Relaxed structures from a DFT study of the aqueous oxidation of the Si-H bond of SiH(CH3)2-H (a cluster model of hydrogen-rich SiC or SiCO) by peracetic acid; 3 further explicit waters, one-step oxidation

They can include metastable forms and fragments. Learned potentials proposed many of the starting structures.

The reactants' complex (4 C, 18 H, 6 O and 1 Si atoms, singlet), relaxed in B3LYP-D4 in a continuum of water:
29
pbc="F F F"
C 0.155 1.308 -2.489
Si 1.744 0.737 -1.683
C 1.607 0.633 0.179
H 2.849 1.671 -2.049
O -1.682 -1.028 2.153
O -1.402 0.373 2.204
C -1.731 1.018 1.065
C -1.515 2.492 1.209
O -2.161 0.458 0.076
O 0.682 -2.099 2.396
O 1.03 -2.968 -0.143
O -1.327 -1.968 -1.093
H -0.176 2.266 -2.056
H -0.646 0.569 -2.334
H 0.29 1.448 -3.574
H 2.126 -0.601 -2.224
H 1.344 1.614 0.606
H 0.828 -0.087 0.467
H 2.558 0.304 0.628
H 0.665 -2.871 2.982
H -1.004 2.858 0.308
H -0.936 2.738 2.108
H -2.503 2.976 1.267
H 0.884 -2.455 1.489
H -0.755 -1.43 2.267
H 1.76 -2.522 -0.598
H 0.207 -2.585 -0.541
H -1.616 -1.168 -0.604
H -1.273 -1.682 -2.018

The products' complex (4 C, 18 H, 6 O and 1 Si atoms, singlet), relaxed in B3LYP-D4 in a continuum of water:
29
pbc="F F F"
C -1.862 2.248 1.886
Si -1.945 0.553 1.132
C -1.645 -0.814 2.359
H -0.587 -0.334 -0.531
O -0.754 0.52 -0.048
O 1.907 -2.09 -0.729
C 0.782 -2.475 -1.292
C 0.851 -3.84 -1.912
O -0.241 -1.786 -1.307
O 2.742 2.123 -1.436
O 1.963 0.23 0.404
O 0.045 2.573 -1.694
H -2.007 3.029 1.121
H -0.883 2.411 2.365
H -2.645 2.369 2.653
H -3.264 0.345 0.469
H -1.639 -1.797 1.859
H -2.435 -0.826 3.128
H -0.674 -0.678 2.863
H 1.012 0.477 0.427
H 1.061 -4.582 -1.126
H 1.684 -3.879 -2.63
H -0.093 -4.086 -2.413
H 1.798 2.396 -1.562
H 3.179 2.897 -1.049
H 1.871 -1.155 -0.305
H 2.359 0.889 -0.219
H -0.3 1.873 -1.089
H -0.28 3.408 -1.324
